Simulation summary

Formula; Symmetry; System; Functional; Remark; Result
Ti_Ga with added H near the a-HfO2/a-InGaZnO4 interface; -; 2.9 Å into the amorphous InGaZnO4 from interface 1; HSE; one site in one model; net spin moment (charge state +2) 0.00 μB
Al1 As8 Ga7; F-43m, cubic; interstitial magnesium atom (Mg_{i}), an ordered alloy; HSE; -; distance from the Mg atom to its nearest neighbour, As (charge +2) 2.53 Å
rhodium aluminide; Pm-3m, cubic; vacancy-assisted nickel migration, on Al's site, paired with a vacancy of Al; r²SCAN; -; "Bader charge of Ni (in the lowest state) 0.14 e; magnetic moment of Ni (in the lowest state) 0.84 μB; relaxation volume (in the lowest state) -7.9 Å³; shortest Ni-Rh distance (in the lowest state) 2.59 Å; shortest Ni-Al distance (in the lowest state) 2.92 Å"
Al1 Sc1; Pm-3m, cubic; manganese substituting for aluminum (MnAl), rich limits set by the pure elements or spontaneous vacancies, ignoring other compounds; RPBE on r2SCAN geometries; not checked against measurements; "solution energy (Sc-rich, Mn from bulk Mn) -0.18 eV; solution energy (Al-rich, Mn from bulk Mn) 0.69 eV"
the reaction SiH2Cl2* → SiHCl2* + H* on Si-terminated NiSi2(111) precovered with 15.6 Ni per nm²; -; 1.15 nm² cell; optB88-vdW//rev-vdW-DF2; "the same calculation in rev-vdW-DF2 missed its lab check on clean surfaces' barriers; it binds differently on the clean surface; the top lies below the separated reactants or products"; energy of the transition state less that on the clean surface, both relative to the gas -1.68 eV
Cu(100) with adsorbed MoCl5 and no other surface species or termination layer; -; coverage 0.99 per nm², intact; rev-vdW-DF2; the same calculation in r2SCAN+rVV10 missed its lab check; adsorption energy (negative if bound) -3.24 eV
wurtzite AlN; P63mc; C on N's site next to Zr on Al's site, in its lowest form at each charge; DD-r2SCAN; not checked against measurements; "lowest principal value of the elastic dipole (positive if it expands the crystal) (charge -1, Fermi level at the valence band top) 4.4 eV; middle principal value of the elastic dipole (positive if it expands the crystal) (charge -1, Fermi level at the valence band top) 24.9 eV; highest principal value of the elastic dipole (positive if it expands the crystal) (charge -1, Fermi level at the valence band top) 28.8 eV"
atomic Cl adsorbed on Si-terminated CoSi2(111) precovered with 1.3 iPr-amd per nm²; -; 1.49 nm² cell, iPr-amd: N,N'-diisopropylacetamidinate; rev-vdW-DF2; -; "net Bader charge on the adsorbate -0.74 e; work function change on adsorption 0.17 eV; highest harmonic wavenumber of the adsorbate 253 cm-1"